Calculated properties

* palladium nickel germanide PdNiGe [#129]: GGA-PBEsol out-of-plane (c-axis) ρλ product 31.50 10⁻¹⁶ Ω m²
* Mg2GeSn [#139]: r²SCAN out-of-plane (c-axis) ρλ product 10.88 10⁻¹⁶ Ω m²
* Y-Li-Cu compound Y3LiCu2 [#123], constrained to the Y3PdCu2 lattice: r²SCAN out-of-plane (c-axis) ρλ product 17.18 10⁻¹⁶ Ω m²
* BaIrRhC2 [I-4m2], on the lattice of BaIrRhB2: GGA-PBEsol (remark: doubtful) out-of-plane (c-axis) ρλ product 25.99 10⁻¹⁶ Ω m²
* LaZn3Si [I4mm], on the lattice of LaZn3Al: r²SCAN out-of-plane (c-axis) ρλ product 17.83 10⁻¹⁶ Ω m²
* ZnVGe [P4/nmm]: r²SCAN out-of-plane (c-axis) ρλ product 25.24 10⁻¹⁶ Ω m²
* Nb-V-Au compound Nb2VAu2 [#139]: r²SCAN out-of-plane (c-axis) ρλ product 16.07 10⁻¹⁶ Ω m²
* Ba-Sr-Ca-Cu compound Ba2SrCaCu [#123], constrained to the Ba2SrCaAg lattice: r²SCAN out-of-plane (c-axis) ρλ product 37.57 10⁻¹⁶ Ω m²
* AlB2-type HfB2 [P6/mmm]: r²SCAN out-of-plane (c-axis) ρλ product 22.76 10⁻¹⁶ Ω m²
* Sr-Mg-Ir-Ga compound SrMgIrGa [#160]: r²SCAN out-of-plane (c-axis) ρλ product 60.07 10⁻¹⁶ Ω m²
* Sr-Cu-Cd compound SrCu2Cd [#166]: GGA-PBEsol (remark: doubtful) out-of-plane (c-axis) ρλ product 23.20 10⁻¹⁶ Ω m²
* Ba3Ca [P4/mmm], on the lattice of Ba3Sr: GGA-PBEsol out-of-plane (c-axis) ρλ product 25.35 10⁻¹⁶ Ω m²
* Ca-La-Ir compound CaLaIr [#107]: GGA-PBEsol out-of-plane (c-axis) ρλ product 63.16 10⁻¹⁶ Ω m², polycrystalline Poisson's ratio ν (Hill average) 0.305, longitudinal acoustic velocity (polycrystalline average) 2.951 km s⁻¹, polycrystalline transverse sound velocity 1.564 km s⁻¹, Debye temperature from elastic constants 172.1 K
* ZrNb2CN2 [I4/mmm]: r²SCAN out-of-plane (c-axis) ρλ product 21.14 10⁻¹⁶ Ω m²
* strontium monosilicide [#166]: GGA-PBEsol out-of-plane (c-axis) ρλ product 78.41 10⁻¹⁶ Ω m²
* Rh-Al-In compound Rh3Al2In [#123]: r²SCAN out-of-plane (c-axis) ρλ product 11.84 10⁻¹⁶ Ω m²